First-principles data

[r²SCAN+rVV10] substrate-free HfO2 film with a thickness of 5 cation layers, cut parallel to the (111) plane of the polar Pca21 crystal, top and bottom surfaces each losing 2 O per 45 Å² cell and gaining 2 F per O lost, polar direction c (remark: not checked against measurements; it may have no barrier to the lower form; only metastable; the k-mesh can miss a band edge): ionization energy at the positive polar face = 7.50 eV, ionization potential (IP) of the negative polar face = 9.15 eV, electron affinity of the positive polar surface = 3.81 eV, EA of the negatively polarized surface = 5.46 eV, calculated band gap (counting any surface states) = 3.69 eV
[one-shot HSE06 on r²SCAN+rVV10 orbitals and geometries] substrate-free ZrO2 film with a thickness of 8 cation layers, cut parallel to the (011) plane of the polar Pca21 crystal, polar axis [001], adsorbed species: OH⁻ (positive face) and H⁺ (negative face), 1 each per 38 Å² (remark: not checked against measurements; sensitive to the arrangement of H; the k-mesh can miss a band edge): ionization energy at the positive polar face = 7.67 eV, ionization potential (IP) of the negative polar face = 6.53 eV, electron affinity of the positive polar surface = 2.66 eV, EA of the negatively polarized surface = 1.52 eV, calculated band gap (counting any surface states) = 5.01 eV
[one-shot HSE06 on r²SCAN+rVV10 orbitals and geometries] freestanding Hf0.5Zr0.5O2 membrane with (-111) faces and 5 cation layers, derived from the monoclinic P21/c polymorph, alternating Hf/Zr layers, NH substituted for O at 2 site(s) per 44 Å² cell on each side (remark: this method missed its lab check; sensitive to the arrangement of H; the k-mesh can miss a band edge): ionisation energy from the bulk band edge (mean of both faces) = 6.82 eV